We ran r²SCAN on LaPdZn4Ga2 (P4/mmm) and found that its calculated density is 7.21 g/cm³, its E_coh is 2.89 eV atom⁻¹ and its Fermi-level density of states is 0.40 per eV per atom. We ran r²SCAN on Ba4Ru3O10 (Cmce) and found that its calculated density is 6.69 g/cm³, its energy relative to competing phases is -15 meV atom⁻¹ and its E_coh is 5.43 eV atom⁻¹. When BaCr5Se8 (C2/m) is calculated with PBE, the calculated density is 5.79 g/cm³, the energy relative to competing phases is 25 meV atom⁻¹, the E_coh is 3.82 eV atom⁻¹ and the Fermi-level density of states is 0.54 per eV per atom. When CsSmCdSe3 (Cmcm) is calculated with r²SCAN, the calculated density is 5.31 g/cm³ and the energy relative to competing phases is -11 meV atom⁻¹. In experiments on it, the density is 5.529 g/cm³ (orthorhombic, 153 K, calculated from X-ray cell). When Fe2OCl2 (Fddd) is calculated with PBE+U, the calculated density is 3.71 g/cm³. We ran PBE on rubidium hexafluorobismuthate (R-3) and found that its calculated density is 4.42 g/cm³, its energy relative to competing phases is -203 meV atom⁻¹ and its E_coh is 3.50 eV atom⁻¹. We ran r²SCAN on Hf3BeIn (Pm-3m) and found that its calculated density is 10.69 g/cm³, its energy relative to competing phases is 232 meV atom⁻¹, its E_coh is 5.03 eV atom⁻¹ and its Fermi-level density of states is 0.70 per eV per atom. We ran r2SCAN+rVV10 on KZn4As3 (P4/mmm) and found that its calculated density is 5.12 g/cm³ and its E_coh is 2.48 eV atom⁻¹. We ran r²SCAN on MgMn2P2 (P-3m1) and found that its calculated density is 3.73 g/cm³, its energy relative to competing phases is -3 meV atom⁻¹ and its E_coh is 3.64 eV atom⁻¹. When Li3Ca2Mg (R-3m) is calculated with r2SCAN+rVV10, the calculated density is 1.24 g/cm³, the energy relative to competing phases is 1 meV atom⁻¹, the E_coh is 1.90 eV atom⁻¹ and the Fermi-level density of states is 0.65 per eV per atom. When RbHoS2 (R-3m) is calculated with r2SCAN+rVV10, the calculated density is 4.91 g/cm³ and the energy relative to competing phases is -205 meV atom⁻¹. When Heusler Ni2TiGa (Fm-3m) is calculated with r²SCAN, the calculated density is 7.87 g/cm³, the energy relative to competing phases is -41 meV atom⁻¹, the E_coh is 4.76 eV atom⁻¹ and the Fermi-level density of states is 0.84 per eV per atom. When SrRu2GeSi (Fdd2) is calculated with PBE, the calculated density is 6.41 g/cm³, the energy relative to competing phases is -4 meV atom⁻¹, the E_coh is 5.26 eV atom⁻¹ and the Fermi-level density of states is 0.23 per eV per atom. When NaSb3O8 (R-3) is calculated with r²SCAN, the calculated density is 6.43 g/cm³, the energy relative to competing phases is 63 meV atom⁻¹ and the E_coh is 4.16 eV atom⁻¹. We ran r²SCAN on NaLaCu2P2 (P63/mmc) and found that its calculated density is 5.08 g/cm³, its energy relative to competing phases is 14 meV atom⁻¹, its E_coh is 4.08 eV atom⁻¹ and its Fermi-level density of states is 0.14 per eV per atom. We ran r²SCAN on LaIr3PtBe4 (P4/nmm) and found that its calculated density is 12.65 g/cm³, its E_coh is 5.80 eV atom⁻¹ and its Fermi-level density of states is 0.54 per eV per atom.